Calculated properties

| Formula | Symmetry | Case | Functional | Remark | Result |
|---|---|---|---|---|---|
| bixbyite Y2O3 | - | N_O–Si_Y center, q = +3, S = 1/2, 6-fold coordinated Y site with a mean O–Y distance of 2.28 Å, approximate C1 symmetry | hybrid DFT (HSE06) | - | total spin-up minus spin-down population of the N atoms 0.74 electrons; total spin-up minus spin-down population of the O atoms 0.26 electrons; total spin-up minus spin-down population of the Si atoms 0.00 electrons; total spin-up minus spin-down population of the Y atoms 0.00 electrons |
| β-Si3N4 | P6_3/m | Si_N–Si_N center, charge state +1, total spin 1/2, N sites with CN = 3 (avg. N–Si 1.73 Å) and CN = 3 (avg. 1.73 Å), point group ≈ C3 | r²SCAN on HSE06 geometries | this charge is never the stable one | total spin-up minus spin-down population of the N atoms 0.33 electrons; total spin-up minus spin-down population of the Si atoms 0.67 electrons |
| sinoite (Si2N2O) | - | vanadium atom occupying a silicon lattice site, -1 charge state, S = 1, near-C1 symmetry | hybrid DFT (HSE06) | - | total spin-up minus spin-down population of the N atoms 0.09 electrons; total spin-up minus spin-down population of the O atoms 0.03 electrons; total spin-up minus spin-down population of the Si atoms 0.05 electrons; total spin-up minus spin-down population of the V atoms 1.83 electrons |
| wurtzite ZnO | - | point defect N_i, net charge 0, electron spin 1/2, roughly Cs local symmetry | r²SCAN on HSE06 geometries | - | total spin-up minus spin-down population of the N atoms 0.73 electrons; total spin-up minus spin-down population of the O atoms 0.22 electrons; total spin-up minus spin-down population of the Zn atoms 0.05 electrons |
| baddeleyite (ZrO2) | - | N_O–Ti_Zr center, q = +2, S = 1/2, 3-fold coordinated O site with a mean Zr–O distance of 2.09 Å, approximate C1 symmetry | PBEsol on HSE06 geometries | - | total spin-up minus spin-down population of the N atoms 0.70 electrons; total spin-up minus spin-down population of the O atoms 0.29 electrons; total spin-up minus spin-down population of the Ti atoms -0.02 electrons; total spin-up minus spin-down population of the Zr atoms 0.03 electrons |